crystal  symmetry  system  functional  remark  result
gaseous CoOI2  -  name: diiodooxocobalt  G0W0@ωB97X-D3(BJ)//ωB97X-D3(BJ)  not checked against measurements; a ground state's spin is unsure  electron binding energy of occupied level 7, numbered downward from the highest with degenerate levels taken together 10.7 eV; electron binding energy of occupied level 8, numbered downward from the highest with degenerate levels taken together 10.8 eV; electron binding energy of occupied level 9, numbered downward from the highest with degenerate levels taken together 10.9 eV; electron binding energy of occupied level 10, numbered downward from the highest with degenerate levels taken together 11.4 eV; electron binding energy of occupied level 11, numbered downward from the highest with degenerate levels taken together 11.6 eV; electron binding energy of occupied level 12, numbered downward from the highest with degenerate levels taken together 11.7 eV
HfC  Fm-3m  Ta migration by the vacancy mechanism, on Hf's site, paired with a vacancy of Hf  r2SCAN  not checked against measurements  solute–vacancy binding enthalpy at 0 K (positive when the pair is bound) 0.20 eV